Calculations on LaMgNiAl in #38 with r²SCAN yield a nearest neighbours (La–Ni) of 2.52 Å, a nearest neighbours (Ni–Al) of 2.57 Å and a nearest neighbours (Mg–Ni) of 2.65 Å.
Calculations on Pd$_8$In$_2$Se in #71 with r²SCAN yield a nearest neighbours (Pd–Se) of 2.42 Å, a nearest neighbours (Pd–In) of 2.75 Å and a nearest neighbours (Pd–Pd) of 2.77 Å.
Calculations on CuAgAuGa in F-43m with r²SCAN yield a nearest neighbours (Ag–Ga) of 2.71 Å and a nearest neighbours (Cu–Au) of 2.71 Å.
With r2SCAN+rVV10, we obtain for Rb$_2$TlPuSe$_4$ in #10 a nearest neighbours (Pu–Se) of 2.88 Å, a nearest neighbours (Tl–Se) of 2.94 Å and a nearest neighbours (Rb–Se) of 3.36 Å.
With r2SCAN+rVV10, we obtain for K2CuIBr6 in I4/mmm a nearest neighbours (Cu–Br) of 2.34 Å, a nearest neighbours (I–Br) of 2.75 Å and a nearest neighbours (K–Br) of 3.86 Å.
With r²SCAN, we obtain for LaAuAl$_3$ in #107 a nearest neighbours (Au–Al) of 2.51 Å and a nearest neighbours (La–Al) of 3.24 Å.
With r2SCAN+rVV10, we obtain for CsIn$_2$PuBr$_6$ in #1 a nearest neighbours (Pu–Br) of 2.86 Å, a nearest neighbours (In–Br) of 3.00 Å and a nearest neighbours (Cs–Br) of 3.46 Å.
With r²SCAN, we obtain for Ho$_5$Co$_4$Si$_{14}$ in #14 a nearest neighbours (Co–Si) of 2.27 Å, a nearest neighbours (Si–Si) of 2.39 Å and a nearest neighbours (Ho–Si) of 2.88 Å.
With r2SCAN+rVV10, we obtain for Tl$_2$AuSbBr$_6$ in #1 a nearest neighbours (Au–Br) of 2.42 Å, a nearest neighbours (Sb–Br) of 2.66 Å, a nearest neighbours (Tl–Au) of 3.17 Å and a nearest neighbours (Tl–Br) of 3.20 Å.
Calculations on Fr$_5$HF$_4$ in #87 with r2SCAN+rVV10 yield a nearest neighbours (Fr–F) of 3.03 Å and a nearest neighbours (Fr–H) of 3.07 Å.
With r²SCAN, we obtain for LaPtAuAl5 in Imm2 a nearest neighbours (Pt–Al) of 2.40 Å, a nearest neighbours (Au–Al) of 2.46 Å and a nearest neighbours (La–Au) of 3.29 Å.
Calculations on CaMo2O4 in Pnma with r2SCAN+U yield a nearest neighbours (Mo–O) of 2.08 Å and a nearest neighbours (Ca–O) of 2.39 Å.
Calculations on TlLuSiS$_4$ in #19 with r²SCAN yield a nearest neighbours (Si–S) of 2.10 Å, a nearest neighbours (Lu–S) of 2.72 Å and a nearest neighbours (Tl–S) of 3.18 Å.
With r²SCAN, we obtain for Ca2Ir4Ge3As in P-4m2 a nearest neighbours (Ir–Ge) of 2.45 Å, a nearest neighbours (Ir–As) of 2.46 Å and a nearest neighbours (Ca–Ge) of 3.24 Å.
With r²SCAN, we obtain for Rb$_2$W$_2$O$_3$(O$_2$)$_4$·3H$_2$O in #2 a nearest neighbours (O–H) of 0.97 Å, a nearest neighbours (O–O) of 1.48 Å, a nearest neighbours (W–O) of 1.71 Å and a nearest neighbours (Rb–O) of 2.83 Å.
Calculations on TaV$_2$W$_2$Si$_{10}$ in #139 with r²SCAN yield a nearest neighbours (Si–Si) of 2.48 Å, a nearest neighbours (V–Si) of 2.54 Å, a nearest neighbours (W–Si) of 2.60 Å and a nearest neighbours (Ta–Si) of 2.67 Å.
Calculations on Bi2AlCrO6 in R3 with r2SCAN+U yield a nearest neighbours (Al–O) of 1.88 Å, a nearest neighbours (Cr–O) of 1.97 Å and a nearest neighbours (Bi–O) of 2.30 Å.
Calculations on AgNbSe2 in P63/mmc with r²SCAN yield a nearest neighbours (Ag–Se) of 2.51 Å and a nearest neighbours (Nb–Se) of 2.59 Å.
Calculations on Cs$_3$CePu$_2$Te$_6$ in #12 with r2SCAN+rVV10 yield a nearest neighbours (Pu–Te) of 3.17 Å, a nearest neighbours (Ce–Te) of 3.21 Å and a nearest neighbours (Cs–Te) of 3.79 Å.
Calculations on CuPtSe$_4$ in #10 with r²SCAN yield a nearest neighbours (Cu–Se) of 2.43 Å, a nearest neighbours (Se–Se) of 2.48 Å and a nearest neighbours (Pt–Se) of 2.52 Å.
Calculations on Mg$_6$PtAu$_2$ in #189 with r²SCAN yield a nearest neighbours (Mg–Pt) of 2.66 Å and a nearest neighbours (Mg–Au) of 2.71 Å.
With r²SCAN, we obtain for Rb$_2$AmTa$_2$O$_7$ in #139 a nearest neighbours (Ta–O) of 1.85 Å, a nearest neighbours (Am–O) of 2.75 Å and a nearest neighbours (Rb–O) of 2.86 Å.
With r²SCAN, we obtain for Sc6SiAs2Te3 in C2/m a nearest neighbours (Sc–Si) of 2.67 Å, a nearest neighbours (Sc–As) of 2.71 Å and a nearest neighbours (Sc–Te) of 2.97 Å.
With r²SCAN, we obtain for Ca$_5$InGa$_2$ in #140 a nearest neighbours (Ga–Ga) of 2.46 Å, a nearest neighbours (Ca–Ga) of 3.18 Å and a nearest neighbours (Ca–In) of 3.39 Å.
With r²SCAN, we obtain for Pt4Zn3Ga in I4/mmm a nearest neighbours (Pt–Ga) of 2.66 Å and a nearest neighbours (Pt–Zn) of 2.66 Å.
With r2SCAN+rVV10, we obtain for Ta$_3$S$_8$Br$_6$ in #2 a nearest neighbours (S–S) of 2.08 Å, a nearest neighbours (Ta–S) of 2.43 Å and a nearest neighbours (Ta–Br) of 2.48 Å.
Calculations on RbPSe6 in Pca21 with r2SCAN+rVV10 yield a nearest neighbours (P–Se) of 2.16 Å, a nearest neighbours (Se–Se) of 2.36 Å and a nearest neighbours (Rb–Se) of 3.42 Å.
With r²SCAN, we obtain for Ni$_3$Cu$_2$Al$_3$ in #2 a nearest neighbours (Ni–Al) of 2.42 Å, a nearest neighbours (Ni–Cu) of 2.44 Å and a nearest neighbours (Cu–Al) of 2.46 Å.
Calculations on La$_3$SbN in #65 with r2SCAN+rVV10 yield a nearest neighbours (La–N) of 2.44 Å and a nearest neighbours (La–Sb) of 3.40 Å.
Calculations on La$_5$AgSn$_2$ in #139 with r²SCAN yield a nearest neighbours (La–Ag) of 3.46 Å, a nearest neighbours (La–La) of 3.46 Å and a nearest neighbours (La–Sn) of 3.46 Å.
Calculations on Sr$_2$AgMoO$_6$ in #14 with r²SCAN yield a nearest neighbours (Mo–O) of 1.91 Å, a nearest neighbours (Ag–O) of 2.11 Å and a nearest neighbours (Sr–O) of 2.49 Å.
Calculations on Sr$_3$IrSb$_3$ in #12 with r2SCAN+rVV10 yield a nearest neighbours (Ir–Sb) of 2.60 Å, a nearest neighbours (Sb–Sb) of 2.86 Å and a nearest neighbours (Sr–Sb) of 3.26 Å.